Simulation summary

Formula	Space group	System	Functional	Remark	net magnetization [μB/atom]
MnCo$_{4}$Ga$_{3}$	R-3m	ε$_{biax}$ = -3.6% in the (0001) plane, all other strains zero	r2SCAN meta-GGA	-	0.67
Cd$_{2}$MnO$_{3}$	P6$_{3}$mc	-	GGA-PBEsol	not the ground state	0.80
CmNi$_{2}$	Fd-3m	-	BLYP	-	0.00
PbRuF$_{6}$	R-3	-	BEEF-vdW	-	0.25
Hf$_{2}$MnRu	Fm-3m	with the lattice vectors of Ta$_{2}$MnRu	WC	-	0.00
Ta$_{3}$Ti$_{2}$N$_{5}$	P-6m2	-	DFT-LDA	-	0.00
VTe$_{2}$ (vanadium(IV) telluride)	P-3m1	-	r2SCAN+D3(BJ)	-	0.44
Ni$_{2}$MnCu	C2/c	-	MVS	not the ground state	1.27
ZrIrCoAl	F-43m	(001) plane strained biaxially by +2.4%	WC	-	0.24
La$_{2}$MnFeO$_{6}$	R-3	-	HSE06 hybrid DFT	-	0.70
Eu2SeTe	Pmmn	-	DFT-LDA	-	3.47
Cr$_{3}$WSb$_{8}$	P422	(110) plane strained biaxially by -3.6%	r2SCAN+rVV10	-	0.76
MnSeF	P3m1	-	DFT-LDA	-	1.33
Ba₂LaRuO₆	P1̄, no. 2	+1% biaxial strain in the (100) plane	GGA-PBEsol	not the ground state	0.30
SrVF$_{6}$	R-3m	-	LDA+U	-	0.12
GdYO$_{2}$F$_{2}$	C2/m	-	HSE06 hybrid DFT	-	1.17